Simulation summary

[r2SCAN meta-GGA] Si: silicon with 1 Pd and 2 H added, and 1 Si removed, in charge state −1, structure cfa197: energy relative to the starting structure = -0.93 eV
[PBEsol] HfO2: monoclinic HfO2 with 2 O added, in charge state −2, structure 6408fd: energy relative to the starting structure = -0.30 eV